DFT results

- Cmcm BaPd(010) on F-43m BAs(110): r²SCAN+rVV10 with HSE06 band edges (remark: this method failed a lab check: a barrier's change between two metals on one substrate) electron barrier 1.01 eV, hole barrier 0.741 eV